First-principles data

[DFT-r2SCAN] orthorhombic La3Ni4Si4 (lanthanum nickel silicide) (Immm): transition temperature Tc calculated with μ* set to 0.10 = 3.6 K, transition temperature Tc calculated with μ* set to 0.16 = 1.6 K
[HSE06 with spin–orbit coupling] monoclinic ZrSe2S (P21/m), negative charge carriers (e⁻): thermoelectric power at 900 K and a carrier density of 1e+18 cm⁻³ = -662 μV K⁻¹, thermoelectric power at 900 K and a carrier density of 1e+19 cm⁻³ = -469 μV K⁻¹, thermoelectric power at 900 K and a carrier density of 1e+20 cm⁻³ = -276 μV K⁻¹, thermoelectric power at 900 K and a carrier density of 1e+21 cm⁻³ = -119 μV K⁻¹
[r²SCAN with spin–orbit coupling] cubic Sr3B2N4 (Pm-3m), negative charge carriers (e⁻): thermoelectric power at 900 K and a carrier density of 1e+18 cm⁻³ = -518 μV K⁻¹, thermoelectric power at 900 K and a carrier density of 1e+19 cm⁻³ = -322 μV K⁻¹, thermoelectric power at 900 K and a carrier density of 1e+20 cm⁻³ = -144 μV K⁻¹
[r²SCAN+U+rVV10] BiI3-type ferric chloride (remark: without LO-TO splitting): highest optical phonon frequency at Γ = 323 cm-1